Computed values

1. MnSnSe4 [P2/m], spins parallel: LDA magnetic moment 0.41 μB/atom
2. Zr$_2$FeIr [P4/mmm]: PBEsol magnetic moment 0.20 μB/atom
3. CdCoOS [P4/nmm]: r²SCAN magnetic moment 0.65 μB/atom
4. KAgMnCl$_6$ [P312]: PBEsol magnetic moment 0.33 μB/atom